Within HSE06 ΔSCF, an N atom (bonded to 1 H at 1.00 Å and 3 Ga at 1.95 to 1.96 Å; bonded to the added H; 1.2 Å into the GaN from the interface at the N face (000-1) of GaN) at interstitial H (charge +1; 0.2 Å into the GaN from the interface at the N face (000-1) of GaN) in a stack of commensurately strained Al0.25Ga0.75N on (0001) GaN (remark: atoms' shifts narrowly missed their lab check; one small model of the interface; the alloy is an ordered stand-in) is found to have a N 1s core-level shift relative to the same atom in the defect-free structure of 1.27 eV.